Computed values

Q: What does r2SCAN on r2SCAN+rVV10 geometries give for an O atom (bonded to H and C, and to La of the surface; donating an H bond to O) of intact adsorbed HCOOH on (0001) face of hexagonal-phase La2O3 after hydroxylation, with OH at an areal density of 10.0 nm⁻² (surface concentration Γ = 0.83 nm⁻²) (remark: one of several forms of this termination; the surface is metastable, as it has a lower form; at best metastable, as a reacted form is lower; a bond of the surface opens; a little less sure, as it converged slowly)?
A: The Bader charge of O (with the core hole, counting its charge) is -0.77 e and the adsorbate's gain of Bader electrons with the core hole (which overstates the charge transfer) is 0.28.

Q: What does DFT-r2SCAN give for a La dopant on a Zr site adjacent to a P dopant on a Si site (LaZr–PSi) in zircon-type ZrSiO4 (charge 0, atom: O with 1 P at 1.53 Å, 1 Zr at 2.26 Å and 1 La at 2.51 Å, 1.5 Å from the defect)?
A: The Bader charge of O (ground state) is -1.50 e and the change in the Bader charge of O (from the perfect crystal) is -0.02 e.

Task: estimate the DFT-r2SCAN result for Ba on Hf's site next to C on O's site in monoclinic HfO2 (space group P21/c) (charge +2, on the O site with 3 Hf at 2.04 to 2.14 Å).
Answer: Bader charge of O (one atom 5.3 Å from the defect's centre) -1.32 e

Task: estimate the r2SCAN on r2SCAN+rVV10 geometries result for a surface O atom (bonded to H and Zn, and to C of the adsorbate; donating an H bond to O; 0.6 Å above the adsorbate-free surface's top heavy atom) beside intact adsorbed HCOOH on hydroxylated wurtzite ZnO(0001) with a bridging OH density of 5.6 × 10¹⁴ cm⁻² (surface concentration Γ = 0.92 nm⁻²) (remark: the slab has an unscreened polarization field; at best metastable, as a reacted form is lower; a bond of the surface opens).
Answer: Bader charge of O (ground state) -1.21 e and Bader charge of O (with the core hole, counting its charge) -0.76 e

Q: What does DFT-r2SCAN give for a Mg dopant on a Zr site adjacent to the O vacancy (MgZr–VO) in m-ZrO2 (charge -2, on the O site with 4 Zr at 2.15 to 2.27 Å, atom: O with 2 Zr at 2.00 to 2.09 Å and 1 Mg at 2.02 Å, 2.0 Å from the defect) (remark: the vacancy's electrons may be shared out unevenly)?
A: The Bader charge of O (ground state) is -1.33 e and the change in the Bader charge of O (from the perfect crystal) is -0.03 e.

Task: estimate the DFT-r2SCAN result for a Ca dopant on an Al site adjacent to a Si dopant on an Al site (CaAl–SiAl) in corundum (Al2O3) (charge -2, atom: O with 1 Si at 1.67 Å, 2 Al at 1.83 to 2.02 Å and 1 Ca at 2.13 Å, 1.7 Å from the defect).
Answer: Bader charge of O (ground state) -1.65 e and change in the Bader charge of O (from the perfect crystal) 0.02 e

Task: estimate the r2SCAN on r2SCAN+rVV10 geometries result for an O atom (bonded to H and C, and to Si of the surface) of intact adsorbed EtOH on bare β-Si3N4(10-10) (coverage 0.76 per nm²) (remark: a bond of the surface opens).
Answer: Bader charge of O (ground state) -1.38 e, Bader charge of O (with the core hole, counting its charge) -0.87 e and adsorbate's gain of Bader electrons with the core hole (which overstates the charge transfer) 0.16

Q: What does DFT-r2SCAN give for a Ga dopant on an In site adjacent to a N dopant on an O site (GaIn–NO) in cubic In2O3 (charge +1, on the In site with 6 O at 2.13 to 2.23 Å, atom: O with 1 N at 1.56 Å and 2 In at 2.23 to 2.26 Å, 1.6 Å from the defect)?
A: The Bader charge of O (ground state) is -0.93 e and the change in the Bader charge of O (from the perfect crystal) is 0.36 e.